Task: estimate the r2SCAN + spin-orbit coupling result for TmMgSn (space group I4/mmm) (remark: The undoped crystal's own electrons and holes change the coefficient by 10 μV/K or more up to 10²⁰ per cm³ at 300 K, up to 10²¹ at 600 K and up to 10²¹ at 900 K, and the second set's often at heavier doping and lower temperature too. Those values hang on the overlap, and on giving electrons and holes the same relaxation time. r2SCAN can close a real gap. In the DFT code and without spin-orbit coupling, HSE06 gives these bands no gap).
Answer: S (undoped, τ ∝ 1/DOS, 300 K) 8 μV/K, S (undoped, τ ∝ 1/DOS, 600 K) 8 μV/K and S (undoped, τ ∝ 1/DOS, 900 K) 4 μV/K

Q: What does r2SCAN + spin-orbit coupling give for ScCuGe (space group P-62m, hexagonal) (remark: The undoped crystal's own electrons and holes change the coefficient by 10 μV/K or more up to 10²¹ per cm³ at 300 K, up to 10²¹ at 600 K and up to 10²¹ at 900 K, and the second set's often at heavier doping and lower temperature too. Those values, of which some even have their sign reversed, hang on the overlap, and on giving electrons and holes the same relaxation time. r2SCAN can close a real gap. HSE06 gives these bands no gap)?
A: The S (undoped, τ ∝ 1/DOS, 300 K) is -12 μV/K, the S (undoped, τ ∝ 1/DOS, 600 K) is -14 μV/K and the S (undoped, τ ∝ 1/DOS, 900 K) is -9 μV/K.

Q: What does r2SCAN + spin-orbit coupling give for Ag2ZnSiTe4 (space group I-42m, tetragonal) (remark: The undoped crystal's own electrons and holes change the coefficient by 10 μV/K or more up to 10¹⁸ per cm³ at 600 K and up to 10¹⁹ at 900 K, and the second set's often at heavier doping and lower temperature too. Those values, of which some even have their sign reversed, hang on the gap, and on giving electrons and holes the same relaxation time. r2SCAN usually makes a gap too narrow. HSE06 gives these bands a gap of 0.75 eV)?
A: The S (undoped, τ ∝ 1/DOS, 300 K) is -504 μV/K, the S (undoped, τ ∝ 1/DOS, 600 K) is -271 μV/K and the S (undoped, τ ∝ 1/DOS, 900 K) is -185 μV/K.

Task: estimate the HSE06 + spin-orbit coupling result for CuSnSbSe3 (space group P21/m).
Answer: S (undoped, τ ∝ 1/DOS, 300 K) -56 μV/K, S (undoped, τ ∝ 1/DOS, 600 K) 150 μV/K and S (undoped, τ ∝ 1/DOS, 900 K) 131 μV/K

Q: What does r2SCAN + spin-orbit coupling give for Th2AlH4 (space group I4/mcm) (remark: The undoped crystal's own electrons and holes change the coefficient by 10 μV/K or more up to 10²¹ per cm³ at 300 K, up to 10²¹ at 600 K and up to 10²¹ at 900 K, and the second set's often at heavier doping and lower temperature too. Those values hang on the overlap, and on giving electrons and holes the same relaxation time. r2SCAN can close a real gap. HSE06 gives these bands no gap)?
A: The S (undoped, τ ∝ 1/DOS, 300 K) is 2 μV/K, the S (undoped, τ ∝ 1/DOS, 600 K) is 1 μV/K and the S (undoped, τ ∝ 1/DOS, 900 K) is 3 μV/K.

Q: What does r2SCAN + spin-orbit coupling give for P-Cu2WS4?
A: The S (undoped, τ ∝ 1/DOS, 900 K) is -217 μV/K.

Q: What does r2SCAN + spin-orbit coupling give for ZnSe?
A: The S (undoped, τ ∝ 1/DOS, 900 K) is -966 μV/K.

Q: What does r2SCAN + spin-orbit coupling give for Sr2Zn2O2TeS (space group P3m1, trigonal) (remark: The undoped crystal's own electrons and holes change the coefficient by 10 μV/K or more up to 10¹⁸ per cm³ at 900 K, and the second set's often at heavier doping and lower temperature too. Those values hang on the gap, and on giving electrons and holes the same relaxation time. r2SCAN usually makes a gap too narrow. HSE06 gives these bands a gap of 1.30 eV)?
A: The S (undoped, τ ∝ 1/DOS, 600 K) is -360 μV/K and the S (undoped, τ ∝ 1/DOS, 900 K) is -238 μV/K.

Task: estimate the HSE06 + spin-orbit coupling result for Ge5As2Te8 (space group P-3m1, trigonal).
Answer: S (undoped, τ ∝ 1/DOS, 300 K) 267 μV/K, S (undoped, τ ∝ 1/DOS, 600 K) 154 μV/K and S (undoped, τ ∝ 1/DOS, 900 K) 102 μV/K

Q: What does HSE06 + spin-orbit coupling give for BaMg2Ge2 (space group I4/mmm, tetragonal)?
A: The S (undoped, τ ∝ 1/DOS, 300 K) is 10 μV/K, the S (undoped, τ ∝ 1/DOS, 600 K) is 15 μV/K and the S (undoped, τ ∝ 1/DOS, 900 K) is 18 μV/K.

Task: estimate the r2SCAN + spin-orbit coupling result for Rh3InPbS2 (space group R-3m, rhombohedral) (remark: The undoped crystal's own electrons and holes change the coefficient by 10 μV/K or more up to 10²¹ per cm³ at 300 K, up to 10²¹ at 600 K and up to 10²¹ at 900 K, and the second set's often at heavier doping and lower temperature too. Those values, of which some even have their sign reversed, hang on the overlap, and on giving electrons and holes the same relaxation time. r2SCAN can close a real gap. HSE06 gives these bands no gap).
Answer: S (undoped, τ ∝ 1/DOS, 300 K) 20 μV/K, S (undoped, τ ∝ 1/DOS, 600 K) 46 μV/K and S (undoped, τ ∝ 1/DOS, 900 K) 47 μV/K

Q: What does HSE06 + spin-orbit coupling give for Sc2Te3 (space group Fddd, orthorhombic)?
A: The S (undoped, τ ∝ 1/DOS, 300 K) is 362 μV/K, the S (undoped, τ ∝ 1/DOS, 600 K) is 204 μV/K and the S (undoped, τ ∝ 1/DOS, 900 K) is 149 μV/K.

Q: What does r2SCAN + spin-orbit coupling give for Ca3TeSe2 (space group P-3m1, trigonal)?
A: The S (undoped, τ ∝ 1/DOS, 900 K) is -81 μV/K.

Q: What does HSE06 + spin-orbit coupling give for CaRhIn4 (space group Pmma)?
A: The S (undoped, τ ∝ 1/DOS, 300 K) is -11 μV/K, the S (undoped, τ ∝ 1/DOS, 600 K) is -20 μV/K and the S (undoped, τ ∝ 1/DOS, 900 K) is -25 μV/K.

Task: estimate the HSE06 + spin-orbit coupling result for MoAl3 (space group C2/m).
Answer: S (undoped, τ ∝ 1/DOS, 300 K) -184 μV/K, S (undoped, τ ∝ 1/DOS, 600 K) -135 μV/K and S (undoped, τ ∝ 1/DOS, 900 K) -109 μV/K

Task: estimate the r2SCAN + spin-orbit coupling result for Cu2SiO3 (space group Cmc21, orthorhombic).
Answer: S (undoped, τ ∝ 1/DOS, 900 K) -915 μV/K